Calculated properties

Formula & Symmetry & Case & Theory & Hydrostatic tensile stress (at 12% mean linear strain) [GPa] & Hydrostatic tensile stress (at 14% mean linear strain) [GPa] & Hydrostatic tensile stress (at 16% mean linear strain) [GPa] & Hydrostatic tensile stress (at 18% mean linear strain) [GPa] & Hydrostatic tensile stress (at 20% mean linear strain) [GPa] \\
\hline
SiC (silicon carbide) & F-43m & under hydrostatic tension & DFT (r2SCAN) & 38.6 & 39.7 & 40.0 & 39.7 & 38.9 \\